- t-HfO$_{2}$ (101) slab in vacuum (P42/nmc, 6 cation layers), indexed to lattice parameters 3.6, 3.6 and 5.2 Å, clean slab, each 45 Å² surface cell containing 1 O vacancy and 2 Nd on second-cation-layer Hf sites: LDA on r²SCAN+rVV10 geometries (remark: the same calculation in r2SCAN+rVV10 missed its lab check; the doped film is only metastable; includes the doped film's leaving its phase with the dopants in the middle) segregation energy from the film's middle (negative if favorable) -0.049 eV per Nd